First-principles data

Within GGA-PBEsol, Hf2ZrTaO8 in Pmm2 is found to have a density of 9.720 g cm⁻³, a mean nearest-neighbour distance of 2.069 angstrom, an a-axis lattice constant of 3.564 angstrom, a lattice constant b of 3.567 angstrom, a c-axis lattice parameter of 10.18 angstrom and a mean distance between the tantalum site and the 4 closest atoms of 2.048 angstrom.
Within r2SCAN meta-GGA, CaC6 in Pm-3m, No. 221 is found to have a DOS near EF (about ±0.2 eV) of 0.503 states/eV per atom.